Computed values

Al₅Mo₃ (space group P4/mmm, tetragonal) was studied in DFT (LDA), where its N(E) within ~0.2 eV of EF equals 0.662 states/eV per atom.
Within PET-OMAD-S (machine-learned potential), zhangpeishanite (BaFCl) (uniaxially strained by +1% along [110]) is found to have an energy relative to the unstrained structure of 0.331 meV per atom and a longitudinal stress in uniaxial tension (+) or compression (−) of 0.475 GPa.
Al₂Ni₃Mn (space group P4/mmm, tetragonal) was studied in DFT (PBEsol), where its cell parameter a equals 2.867 Å, its unit-cell parameter c equals 8.585 Å, its density equals 6.707 g/cm³, its mean nearest-neighbour distance equals 2.476 Å, its distance from aluminum to the closest atom in its first coordination shell equals 2.470 Å and its longest Al–X distance (X = first-shell neighbor) equals 2.488 Å.
Within DFT (LDA), CuSr₂O₂Br₂ (space group I4/mmm, tetragonal) is found to have a N(E) within ~0.2 eV of EF of 0.141 states/eV per atom.
Within DFT (PBEsol), NbMoN2 (space group P-3m1) is found to have a cell parameter a of 2.863 Å, a unit-cell parameter c of 5.711 Å, a density of 8.882 g/cm³ and a mean nearest-neighbour distance of 2.176 Å.
Within DFT (PBEsol), CoRuSi₂ (space group P2₁, monoclinic) is found to have a volume per atom of 11.8 Å^3/atom.
A sheet of B2PN (+1.6% uniaxial strain along a shortest lattice vector, other dimensions held) was studied in GFN1-xTB (tight binding), where its hole conductivity effective mass (directional harmonic mean) equals 0.328 m_e, its energy relative to the unstrained structure equals 4.789 meV per atom and its in-plane uniaxial stress (+ tensile, − compressive) equals 2.649 N/m.
Al₃In₂Sc₃N₈ (space group C2/m, monoclinic) was studied in DFT (PBEsol), where its computed bandgap energy equals 1.16 eV.